{"compound": "intermetallic Ta2Nb9", "space_group": "C2/m, no. 12", "method": "r²SCAN", "real part ε1 of the complex permittivity for 633 nm light": -2.0, "imaginary part of the dielectric function at 633 nm": 15}
{"compound": "La2NiIr3Ge4 (lanthanum nickel iridium germanide)", "space_group": "P-4m2, no. 115", "method": "r²SCAN", "mean Bader atomic volume of lanthanum [Å3]": 20.4, "mean Bader atomic volume of nickel [Å3]": 14.5, "mean Bader atomic volume of iridium [Å3]": 22.7, "mean Bader atomic volume of germanium [Å3]": 15.5}
{"compound": "ScPuCl5 (scandium plutonium chloride)", "space_group": "C2/c, no. 15", "method": "r2SCAN+rVV10 shifted to the HSE06 gap", "computed absorption edge offset above Eg [eV]": 0.00, "E_onset (direct absorption, α = 10/μm) [eV]": 0.79, "α at 589 nm (direct transitions only) [per μm]": 3.0, "ideal solar cell efficiency for a 0.5 μm thick absorber with direct absorption only [%]": 21.8}
{"compound": "intermetallic Y2Zn6Sn3", "space_group": "P-62m, no. 189", "method": "r²SCAN", "lightness in the CIE L*a*b* color space": 84, "CIELAB red-green coordinate a*": -1, "CIELAB b*": -1, "C* (CIELAB color)": 1}
{"compound": "La2Ti2SiO9", "space_group": "C2/m, no. 12", "method": "r²SCAN", "band-gap shift per unit pressure [meV/GPa]": 6.0, "computed band gap volume deformation potential [eV]": -0.83, "computed logarithmic volume derivative of the minimum direct bandgap [eV]": -0.87, "bulk modulus of elasticity [GPa]": 139}
{"compound": "BaSr7Mn3Ti5O24", "space_group": "Cm, no. 8", "method": "r2SCAN+U", "effective mass of holes in the b direction [m_0]": 1.6, "hole effective mass along a [m_0]": 1.6, "c-axis hole effective mass [m_0]": 3.0}
{"compound": "Pd8As (palladium arsenide)", "space_group": "I4/mmm, no. 139", "method": "r²SCAN", "remark": "elastically unstable", "elastic stiffness constant C11 [GPa]": 255, "elastic stiffness constant C12 [GPa]": 115, "elastic stiffness constant C13 [GPa]": 169, "elastic stiffness constant C33 [GPa]": 195, "elastic stiffness constant C44 [GPa]": 52.4, "elastic stiffness constant C66 [GPa]": -3.8}
{"compound": "Sc3Te (scandium telluride)", "space_group": "P21/m, no. 11", "method": "r²SCAN", "scandium 3d occupation number per atom": 1.9, "Sc 3d-band center vs. EF (occupied states) [eV]": -1.16, "tellurium 5s occupation number per atom": 1.7, "Te 5s-band center vs. EF (occupied states) [eV]": -12.63, "tellurium 5p occupation number per atom": 4.6, "Te 5p-band center vs. EF (occupied states) [eV]": -4.44}
{"compound": "Ba2WS5 (barium tungsten sulfide)", "space_group": "I4mm, no. 107", "method": "r2SCAN+rVV10", "zz component of the Ba electric-field-gradient tensor in its principal axis system [×10²¹ V/m²]": 1.96, "asymmetry parameter of the electric field gradient at Ba": 0.68, "absolute value of eQV_zz/h at the barium nucleus [MHz]": 11.2, "frequency of the uppermost Ba NQR line [MHz]": 5.99, "zz component of the W electric-field-gradient tensor in its principal axis system [×10²¹ V/m²]": 24.3, "asymmetry parameter of the electric field gradient at W": 0.00}
{"compound": "Pb2CuO2IBr", "space_group": "Cm, no. 8", "method": "r2SCAN+rVV10", "in-plane me* [m_0]": 0.95, "m*_DOS (electrons) [m_0]": 0.98, "effective density of states in the conduction band at room temperature [cm⁻³]": 2.4e+19, "E(next same-spin CB) − E(lowest CB) [eV]": 2.62, "effective hole mass [m_0]": 0.91, "in-plane hole effective mass [m_0]": 0.73}
{"compound": "Tb3Cu4Si4 (terbium copper silicide)", "space_group": "Immm, no. 71", "method": "r²SCAN", "resistivity–mean free path product along the worst axis [×10⁻¹⁶ Ω m²]": 49.4}
{"compound": "Ba2(Se2O5)(SeO3)", "space_group": "P-1", "method": "r²SCAN", "elastic stiffness constant C11 [GPa]": 46.0, "elastic stiffness constant C12 [GPa]": 15.7, "elastic stiffness constant C13 [GPa]": 29.4, "elastic stiffness constant C22 [GPa]": 27.9, "elastic stiffness constant C23 [GPa]": 19.2, "elastic stiffness constant C33 [GPa]": 52.9}